Nb2WMo6 (110) surface (C2/m), d_slab = 8.4 Å; r2SCAN+SOC (remark: doubtful: it includes the strain energy of another functional's geometry); surface formation energy: 3.30 J m⁻²